DFT results

HSE06 predicts that La2ReO5 [I4/m] has a calculated least direct gap of 2.15 eV, a calculated band gap with spin-orbit coupling of 1.99 eV and a calculated least direct gap with spin-orbit coupling of 2.00 eV.
r²SCAN predicts that the 119Sn Mössbauer spectrum of Fe2Sn13 [P-1] has a mean isomer shift against CaSnO3 or SnO2 of 2.36 mm/s.
r2SCAN shifted to the HSE06 gap predicts that CsU2O4F5 [Cmcm] has a refractive index at 589 nm (along a) of 1.56, a refractive index at 589 nm (along b) of 1.73 and a refractive index at 589 nm (along c) of 1.55.
r²SCAN gives Y2Cu3Ga6 [P-62m] a volume of 17.6 Å³ per atom.
HSE06 gives Rb4AgBr5 [I4] a calculated band gap of 4.21 eV.
r2SCAN+rVV10 predicts that Ta4MoS10 [Cm] has a shear modulus of 35.0 GPa, a Young's modulus of 86.6 GPa, a Poisson ratio of 0.24, a density of 6.56 g/cm³, a hydrostatic bulk modulus of 39.6 GPa and a universal anisotropy index of 6.0.
r2SCAN+U predicts that Sr3Co2O4Cl2 [I4/mmm] has a mean Bader charge (Sr) of 1.59 e, a mean Bader charge (Co) of 1.22 e, a mean Bader charge (O) of -1.39 e and a mean Bader charge (Cl) of -0.82 e.
r²SCAN gives Ce10S19 [P42/n] a net magnetic moment of 0.34 μB per atom.
r2SCAN+U predicts that AgMgCo2F8 [Amm2] has a hole mass (along b) of 1.3 m_e, a hole mass (along c) of 16 m_e and a hole mass (along a) of 28 m_e.
r²SCAN gives 193Ir Mössbauer spectroscopy of Ti3MnIr4 [P4/mmm] an isomer shift against Ir metal (Ir) of 1.01 mm/s.
r²SCAN gives K2CeSi6O15 [C2/c] an electrons per atom (filled shells, K 3p) of 6.0, a band centre from the valence band top (filled shells, K 3p) of -10.86 eV, an electrons per atom (filled shells, Ce 5d) of 1.4, a band centre from the valence band top (filled shells, Ce 5d) of -2.46 eV, an electrons per atom (filled shells, Ce 4f) of 0.8 and a band centre from the valence band top (filled shells, Ce 4f) of -0.93 eV.
r2SCAN+rVV10 shifted to the HSE06 gap gives C4H4N2 [Pna21] an onset of direct absorption at 1 per μm of 4.96 eV, a calculated onset above band gap of 0.19 eV, an onset of direct absorption at 10 per μm of 6.26 eV, a direct absorption at 589 nm of 0.00 per μm and an efficiency of an ideal solar cell 0.5 μm thick by direct absorption of 0.0 %.
r²SCAN predicts that Ti2VS4 [C2/m] has a states at the Fermi level per eV per atom of its element (Ti 3d) of 0.80, a states at the Fermi level per eV per atom of its element (V 3d) of 0.25 and a states at the Fermi level per eV per atom of its element (S 3p) of 0.063.
HSE06 predicts that C3H16F7N [P63] has a calculated least direct gap of 9.47 eV and a calculated band gap with spin-orbit coupling of 9.47 eV.
r²SCAN predicts that BaMg3Ag [P21/m] has a formation energy of -0.11 eV per atom.
r²SCAN gives Ni9SnSi2 [P4/mmm] a colour CIELAB (L*) of 86, a colour CIELAB (a*) of -2, a colour CIELAB (b*) of 8 and a colour CIELAB (C*) of 9.
r²SCAN gives V4Mo3Pd [P4/mmm] an elastic constant (C11) of 337 GPa, an elastic constant (C12) of 198 GPa, an elastic constant (C13) of 157 GPa, an elastic constant (C33) of 377 GPa, an elastic constant (C44) of 52.4 GPa and an elastic constant (C66) of 126 GPa.
r²SCAN gives ZrNiZn2 [F-43m] a plasma frequency of 3.00 eV, a rms Fermi velocity of 3.63 ×10⁵ m/s and a resistivity times mean free path of 21.4 ×10⁻¹⁶ Ω m².
HSE06 predicts that ordered Cs2Cd0.5Zn0.5Sn [C2/m] has a calculated least direct gap of 0.83 eV, a calculated band gap with spin-orbit coupling of 0.83 eV and a calculated least direct gap with spin-orbit coupling of 0.83 eV.
r²SCAN predicts that TiNbCrMn [F-43m] has a reflectance (450 nm) of 56 %, a reflectance (550 nm) of 56 %, a reflectance (633 nm) of 54 % and a reflectance (650 nm) of 53 %.
r²SCAN predicts that Li6MnS4 [P42/nmc] has a mean electron effective mass of 1.00 electron masses.
r²SCAN predicts that IrBiSb [P21/c] has a quadrupole coupling size (Sb) of 251 MHz and a highest NQR line (Sb) of 72.0 MHz.
r²SCAN gives Ni2PtSb [P4/mmm] a net magnetic moment of 0.00 μB per atom.
r²SCAN predicts that Ag3AlF6 [C2/m] has an electrons per atom (filled shells, Ag 4d) of 9.9, a band centre from the valence band top (filled shells, Ag 4d) of -0.94 eV, an electrons per atom (filled shells, Al 3p) of 0.5, a band centre from the valence band top (filled shells, Al 3p) of -5.04 eV, an electrons per atom (filled shells, F 2p) of 5.7 and a band centre from the valence band top (filled shells, F 2p) of -3.92 eV.